First-principles data

thallium tetrafluoroborate (TlBF4) [Pnma, #62] / r2SCAN / electron band mass: 0.78 m0
AgHg(SO4)2 [C2/m] / r2SCAN / electron band mass: 6.30 m0
SrKRbH4 [I4mm, #107] / r2SCAN+rVV10 / electron band mass: 0.94 m0
MgBa3Si2 [Ibam, #72] / r2SCAN / electron band mass: 0.33 m0
Rb2AgNbSe4 [Fddd] / r2SCAN+rVV10 / electron band mass: 2.80 m0
RuBi2O5 [P2_1/c, #14] / r2SCAN / electron band mass: 6.00 m0
Pr2H2SeS [P-3m1] / r2SCAN / electron band mass: 0.39 m0
GaSr3P3 [Cmce, #64] / r2SCAN+rVV10 / electron band mass: 0.56 m0
tricalcium silicate (Ca3SiO5) [P6_3mc, #186] / r2SCAN / electron band mass: 0.51 m0
C8H8Br2O2 [P2_1/c, #14] / r2SCAN+rVV10 / electron band mass: 2.00 m0
Pb2LiCsBr6 [R3, #146] / r2SCAN+rVV10 / electron band mass: 0.73 m0
C9H12N2O7S [P-1, #2] / r2SCAN+rVV10 / electron band mass: 41.00 m0
C11H8AuCl2N [Cc] / r2SCAN+rVV10 / electron band mass: 4.20 m0
alpha-chromia / r2SCAN+U / electron band mass: 2.90 m0
Na2Mg(H2P2O7)2·4H2O [P2_1/m, #11] / r2SCAN+rVV10 / electron band mass: 0.53 m0
TlScS2O8 [P-3m1, #164] / r2SCAN / electron band mass: 1.60 m0
Cr3FeMn2O8 [R-3m, #166] / r2SCAN+U / electron band mass: 27.00 m0
PmNaBr4 [P2/m, #10] / r2SCAN+rVV10 / electron band mass: 1.20 m0
Li2PdNpO6 [R3] / r2SCAN / electron band mass: 1.80 m0
AcNaS2 [I4_1/amd, #141] / r2SCAN+rVV10 / electron band mass: 0.72 m0
lithium niobate (LiNbO3) [R3m, #160] / r2SCAN / electron band mass: 1.20 m0
PuNaRb2O4 [P2/m, #10] / r2SCAN / electron band mass: 22.00 m0
ordered Mg0.5Zn0.5S [I-42d, #122] / r2SCAN / electron band mass: 0.25 m0
SnSr4Te5 [I4/mmm, #139] / r2SCAN+rVV10 / electron band mass: 0.21 m0
MnCdCl4 [R-3m, #166] / r2SCAN+U+rVV10 / electron band mass: 0.46 m0
In6Se7 [P2_1/m, #11] / HSE06 / electron band mass: 0.28 m0
rhombohedral calcium uranate / r2SCAN / electron band mass: 4.10 m0
zinc pyrovanadate (Zn2V2O7) [P-1, #2] / r2SCAN / electron band mass: 6.60 m0
cubic strontium nickel tungstate [Fm-3m, #225] / r2SCAN+U / electron band mass: 2.60 m0
NpAg2Br5 [P1, #1] / r2SCAN+rVV10 / electron band mass: 15.00 m0
AgCd2TeO6 [P1] / r2SCAN / electron band mass: 7.10 m0
CuYCaTe2Se [Cmcm, #63] / r2SCAN+rVV10 / electron band mass: 0.59 m0